Computed values

r²SCAN+rVV10 gives a V adatom on Rh(100) (remark: the program warned about an electronic state) a distance to the nearest Rh atom (at the easiest hop's saddle) of 2.13 Å, a height above the clean surface's outermost atom (at the easiest hop's saddle) of 1.60 Å, a Bader charge (at the easiest hop's saddle) of 0.94 e and a magnitude of its Hirshfeld spin moment (at the easiest hop's saddle) of 1.55 μB.